crystal, case, functional, calculated minimum direct band gap [eV], lab value
rock-salt cesium bromide, "-4.5% (001) biaxial strain, out-of-plane dimension fixed", DFT (PBEsol), 4.328, unstrained CsBr (Pm-3m): band gap 7.3 eV